Computed values

- NaLi<sub>2</sub>AsO<sub>4</sub> (Pmn2<sub>1</sub>), at 600 kelvin: DFT-r2SCAN lattice thermal conductivity 2.9 W/(m K), isotopically pure lattice thermal conductivity 2.9 W/(m K), lattice thermal conductivity in 100 nm grains 2.5 W/(m K), lattice thermal diffusivity 0.88 mm²/s, isochoric heat capacity 3.31 MJ/(m³ K), heat capacity weighted anharmonic linewidth percent of frequency 5.8
- YMoN<sub>3</sub> (Cmcm), at 300 kelvin: DFT-r2SCAN lattice thermal conductivity (a) 20 W/(m K), lattice thermal conductivity (b) 7.5 W/(m K), lattice thermal conductivity (c) 14 W/(m K)
- BaMg3GeN4 (Cm), at 600 K: DFT-r2SCAN lattice thermal conductivity (a) 2.9 W/(m K), lattice thermal conductivity (b) 4.8 W/(m K), lattice thermal conductivity (c) 2.8 W/(m K)
- Al<sub>5</sub>C<sub>3</sub>N (P6<sub>3</sub>/mmc), at 600 kelvin: DFT-r2SCAN lattice thermal conductivity (a) 8.3 W/(m K), lattice thermal conductivity (b) 8.3 W/(m K), lattice thermal conductivity (c) 7.6 W/(m K)
- La<sub>2</sub>PtO<sub>4</sub> (Cmce), at 300 kelvin: DFT-r2SCAN lattice thermal conductivity (a) 3.6 W/(m K), lattice thermal conductivity (b) 9.7 W/(m K), lattice thermal conductivity (c) 11 W/(m K)
- TbCl2F (C2/c), at 300 K: DFT-r2SCAN lattice thermal conductivity 2.4 W/(m K), isotopically pure lattice thermal conductivity 2.4 W/(m K), lattice thermal conductivity in 100 nm grains 2.0 W/(m K), lattice thermal diffusivity 1.3 mm²/s, isochoric heat capacity 1.84 MJ/(m³ K), heat capacity weighted anharmonic linewidth percent of frequency 2.9
- BaSrMgSb<sub>2</sub> (Cmc2<sub>1</sub>), at 600 kelvin: r2SCAN+rVV10 lattice thermal conductivity (a) 1.3 W/(m K), lattice thermal conductivity (b) 0.77 W/(m K), lattice thermal conductivity (c) 0.88 W/(m K)
- Sr<sub>3</sub>In<sub>2</sub>As<sub>4</sub> (Pnnm), at 300 kelvin: r2SCAN+rVV10 lattice thermal conductivity (a) 1.5 W/(m K), lattice thermal conductivity (b) 1.6 W/(m K), lattice thermal conductivity (c) 3.4 W/(m K)
- BaMn<sub>2</sub>P<sub>2</sub> (I4/mmm), at 300 kelvin: DFT-r2SCAN lattice thermal conductivity (a) 6.8 W/(m K), lattice thermal conductivity (b) 6.8 W/(m K), lattice thermal conductivity (c) 3.5 W/(m K)
- 12R-Cs<sub>2</sub>NaFeF<sub>6</sub>, at 300 kelvin: r2SCAN+U lattice thermal conductivity 1.1 W/(m K), isotopically pure lattice thermal conductivity 1.1 W/(m K), lattice thermal conductivity in 100 nm grains 0.91 W/(m K), lattice thermal diffusivity 0.50 mm²/s, isochoric heat capacity 2.15 MJ/(m³ K), heat capacity weighted anharmonic linewidth percent of frequency 5.7
- Ca2MnWO6 (R3), evaluated at temperature T = 300 K: r2SCAN+U lattice thermal conductivity 3.8 W/(m K), isotopically pure lattice thermal conductivity 3.8 W/(m K), lattice thermal conductivity in 100 nm grains 2.8 W/(m K), lattice thermal diffusivity 1.4 mm²/s, isochoric heat capacity 2.65 MJ/(m³ K), heat capacity weighted anharmonic linewidth percent of frequency 3.3
- tantalum triselenide (P2<sub>1</sub>/m), at 600 kelvin: r2SCAN+rVV10 (remark: metallic, and in good metals electrons carry most of the heat; the lattice part leaves out scattering by electrons, so may be too high) lattice thermal conductivity 3.2 W/(m K), isotopically pure lattice thermal conductivity 3.2 W/(m K), lattice thermal conductivity in 100 nm grains 2.2 W/(m K), lattice thermal diffusivity 1.7 mm²/s, isochoric heat capacity 1.87 MJ/(m³ K), heat capacity weighted anharmonic linewidth percent of frequency 1.9
- NiAu<sub>2</sub>GeO<sub>4</sub> (P2/m), at 600 kelvin: r2SCAN+U lattice thermal conductivity (a) 6.6 W/(m K), lattice thermal conductivity (b) 8.1 W/(m K), lattice thermal conductivity (c) 9.7 W/(m K)
- Ca<sub>3</sub>Mn<sub>2</sub>O<sub>7</sub> (Cmc2<sub>1</sub>), at 300 kelvin: r2SCAN+U lattice thermal conductivity 4.7 W/(m K), isotopically pure lattice thermal conductivity 4.7 W/(m K), lattice thermal conductivity in 100 nm grains 3.3 W/(m K), lattice thermal diffusivity 1.6 mm²/s, isochoric heat capacity 2.90 MJ/(m³ K), heat capacity weighted anharmonic linewidth percent of frequency 2.3
- TaPt3 (Pmmn), at 600 K: DFT-r2SCAN (remark: metallic, and in good metals electrons carry most of the heat; by r2SCAN, their part is 22 W/(m K) at 300 K; the lattice part leaves out scattering by electrons, so may be too high) lattice thermal conductivity 2.9 W/(m K), isotopically pure lattice thermal conductivity 2.9 W/(m K), lattice thermal conductivity in 100 nm grains 2.6 W/(m K), lattice thermal diffusivity 1.1 mm²/s, isochoric heat capacity 2.64 MJ/(m³ K), heat capacity weighted anharmonic linewidth percent of frequency 2.2
- CoZrSbO6 (P42nm), at 600 K: r2SCAN+U lattice thermal conductivity 4.3 W/(m K), isotopically pure lattice thermal conductivity 4.3 W/(m K), lattice thermal conductivity in 100 nm grains 3.5 W/(m K), lattice thermal diffusivity 1.3 mm²/s, isochoric heat capacity 3.31 MJ/(m³ K), heat capacity weighted anharmonic linewidth percent of frequency 4.5